DFT results

WPd3, (100) film, about 9 Å thick ({0001} on the underlying hexagonal axes)
functional: DFT (PBEsol)
work function: 5.18 eV

Hf4TaN4 (I4/m), (001) surface, 4.5 Å film
functional: DFT (r2SCAN)
density of states within about 0.2 eV of the Fermi level: 0.463 states/eV per atom

TaNi₅ intermetallic (Cmmm), (100) face, 9.0 Å thin film
functional: hybrid DFT (HSE06)
remark: doubtful: it includes the strain energy of another functional's geometry
surface energy: 2.56 J/m2

In5P3S3 (Pm), Zn substituting for In (next to 1 P and 3 S), 1 in 15
functional: hybrid DFT (HSE06)
calculated gap between filled and empty levels: 1.079 eV
net spin moment of the cell: 1 μB
largest spin moment on one atom: 0.366 μB

MgB₂F₈ (C2/m), atomically thin sheet, 1-layer slab
functional: SevenNet-l3i5+D3(BJ) (machine-learned potential)
cleavage energy: 0.17 J/m2

FeCo₅Ga₂ intermetallic (I4/mmm)
functional: DFT (r2SCAN)
density of states within about 0.4 eV of the Fermi level: 0.606 states/eV per atom
spin polarisation near the Fermi level: -47.64 %
largest spin moment on one atom: 3.068 μB

SrCaNi₄Sn₂ intermetallic (P6̄m2), tin-site gallium (Ga_Sn), 1/8 substitution
functional: DFT (r2SCAN)
lattice constant a: 4.312 Å
lattice constant c: 10.14 Å
mean distance from the doped site to its 6 nearest neighbours: 2.429 Å
change in volume per atom: -1.113 %

cesium lithium hafnium selenide (Cs₂Li₂HfSe₄) (C222), neutral lithium-on-hafnium antisite defect (Li_Hf), periodic cell with 36 atoms
functional: DFT (r2SCAN)
calculated widest gap near the Fermi level: 2.168 eV
calculated gap between filled and empty levels: 0.218 eV

ScRuIn intermetallic, slab cut parallel to the (101̄0) plane, ~11 Å thick, indexed on the ordered crystal's axes, outermost In replaced by Ge
functional: HSE03
work function: 4.21 eV

Sn2Pt3SSe9 (P3m1), neutral Se-on-Pt antisite (site 1 of 3), 45-atom cell
functional: r2SCAN+rVV10
calculated gap between filled and empty levels: 0.000 eV

niobium manganese silicide (Nb₂MnSi₂) (P4/mbm)
functional: DFT (r2SCAN)
remark: not the ground state
density of states within about 0.2 eV of the Fermi level: 0.387 states/eV per atom
spin polarisation near the Fermi level: 42.41 %
largest spin moment on one atom: 3.460 μB

Hg2Zn5S6Te (R3m)
functional: DFT (r2SCAN)
lattice constant a: 3.979 Å
lattice constant c: 69.05 Å

palladium nickel nitride (Pd₂Ni₆N) (Fm3̄m), (111) face, 8.4 Å thin film
functional: DFT (PBEsol)
calculated band gap: 0.00 eV

K₂TlAsCl₆ (R3)
functional: hybrid DFT (HSE06)
calculated widest gap near the Fermi level: 2.950 eV
calculated gap between filled and empty levels: 2.950 eV

TaCu₃Zn₂ intermetallic (P4/mmm), tantalum-site hafnium (Hf_Ta), 1/4 substitution
functional: r2SCAN+SOC
density of states within about 0.4 eV of the Fermi level: 0.425 states/eV per atom

HfZr7N8 (C2/m), Se substituting for N (site 4 of 4), 1 in 24
functional: SevenNet-l3i5 (machine-learned potential)
substitution energy: 3.25 eV

spinel manganous ferrite (Fd3̄m)
functional: PBEsol+DMFT
largest lasting moment of a d shell in the paramagnet: 4.807 μB
largest instantaneous moment of a d shell: 4.826 μB

As₂OS₂ (P1), atomically thin sheet, 1-layer slab
functional: r2SCAN+D3(BJ)
ionization potential: 5.81 eV

BaLaPd2Ga2 (P-3m1), (11-20) surface, 9.0 Å film
functional: BEEF-vdW
remark: doubtful: it includes the strain energy of another functional's geometry
surface energy: 0.82 J/m2

La₄ZnAl₂ intermetallic (R3̄m), (101̄1) face, 13.4 Å thin film
functional: mBEEF
density of states within about 0.2 eV of the Fermi level: 0.948 states/eV per atom

LaFeAl11 (P-1), neutral Al interstitial, 26-atom cell
functional: rSCAN
density of states within about 0.4 eV of the Fermi level: 0.429 states/eV per atom

cobalt aluminum boride (Co₄AlB) (I422)
functional: DFT (PBEsol)
calculated band gap: 0.00 eV

Th2NAsO (P3m1)
functional: DD-RSH-CAM
calculated widest gap near the Fermi level: 1.578 eV
calculated gap between filled and empty levels: 1.578 eV

scandium gallium oxide (ScGaO₃) (P6₃cm)
functional: SCAN
remark: doubtful: it includes the strain energy of another functional's geometry
formation energy: -3.02 eV/atom